First-principles data

| Formula | Space group | Theory | Density of states within about 0.2 eV of the Fermi energy [states/eV per atom] |
|---|---|---|---|
| ordered Ti0.5Zr1.5Ga | Fmm2 | HSE06 | 0.738 |